Calculated properties

Formula  Space group  Theory  net spin moment [μB/atom]
LiMoOF<sub>4</sub>  P4/n  r2SCAN+U+rVV10  0.00